Computed values

clean (0001) surface of cobalt, surface Co atom (bonded to 9 Co, and to Cl and Mo of the adsorbate; 0.3 Å above the adsorbate-free surface's top heavy atom) beside the adsorbed product of the step MoO2Cl* → MoO2* + Cl* (earlier: MoO2Cl2 dissociates at its bond to Cl), areal coverage of 1.19 per square nanometer / r²SCAN ΔSCF on r²SCAN+rVV10 geometries (remark: its lab check passed, but had no case like this; its calibration, in a metal, may not carry over; the product may have lower forms; about the mean of a spin-split line) / binding energy of the Co 2p3/2 photoemission line (zero at the Fermi level, calibrated using one measured line): 778.29 eV
CoSi2(111) without adsorbates, its outer trilayer consisting of one Co plane between two Si planes, surface Co atom (bonded to 7 Si, and to Cl of the adsorbate; 0.5 Å below the adsorbate-free surface's top heavy atom) beside reacted WCl5 (split into Cl2W (on Co and Si), 2 × Cl (on Si) and Cl (on Co and Si)), areal coverage of 0.91 per square nanometer / RPBE ΔSCF on r²SCAN+rVV10 geometries (remark: its lab check passed, but had no case like this; its calibration, in a metal, may not carry over; other products may be lower) / binding energy of the Co 2p3/2 photoemission line (zero at the Fermi level, calibrated using one measured line): 778.39 eV